First-principles data

Q: What does PBE give for v_Si^0 (site 2 of 5) in GeSi5C5Sn [#8] (36-atom supercell, referenced to the pure elements) (remark: doubtful: it includes the strain energy of another functional's geometry)?
A: The formation energy E_f is 3.56 eV.

Q: What does SevenNet-0 (machine-learned potential) give for a neutral O interstitial in marcasite-type RuAs2 [Pnnm] (24-atom cell, Ru-rich)?
A: The formation energy E_f is 0.52 eV.

Task: estimate the PBEsol result for a neutral Si-on-Mo antisite in MoSi3C4 [P3m1] (32-atom cell, from the pure elements).
Answer: formation energy E_f -1.08 eV

Task: estimate the PBEsol result for v_Ti^0 (3-fold site) in Ti3Ta3Al2C4 [#164] (48-atom supercell, referenced to the pure elements) (remark: doubtful).
Answer: formation energy E_f 5.37 eV

Task: estimate the PBE result for v_Ta^0 in TaMo3N4 [#164] (32-atom supercell, referenced to the pure elements).
Answer: formation energy E_f 0.62 eV

Task: estimate the MACE-MPA-0 (machine-learned potential) result for v_O^0 (site 4 of 6) in ordered Hf0.25Zr0.75O2 [#25] (24-atom supercell, referenced to the pure elements).
Answer: formation energy E_f 6.03 eV

Q: What does PBE give for Na_Li^0 in NaLiNb2O6 [#146] (40-atom supercell, referenced to the pure elements)?
A: The formation energy E_f is 0.25 eV.

Q: What does WC give for Sc_Al^0 in ScAlO3 [#155] (40-atom supercell, referenced to the pure elements) (remark: doubtful: it includes the strain energy of another functional's geometry)?
A: The formation energy E_f is -1.55 eV.

Task: estimate the PBE+D3(BJ) result for v_Mg^0 in cubic RbMgF3 (40-atom supercell, referenced to the pure elements) (remark: doubtful: it includes the strain energy of another functional's geometry).
Answer: formation energy E_f 12.62 eV

Task: estimate the PET-OMAD-S (machine-learned potential) result for Ti_Zr^0 in HfZrTiN3 [#156] ((0001) biaxial strain ε = +1.5%, 24-atom cell, relative to the pure elements).
Answer: formation energy E_f 0.34 eV

Q: What does LDA give for a neutral S-on-Se antisite (site 1 of 5) in Cd3Hg3SSe5 [P3m1] (36-atom cell, from the pure elements) (remark: doubtful: it includes the strain energy of another functional's geometry)?
A: The formation energy E_f is -0.06 eV.

Q: What does PBEsol give for a neutral Mo-on-Co antisite in MoWCo4 [F-43m] (24-atom cell, from the pure elements)?
A: The formation energy E_f is 0.76 eV.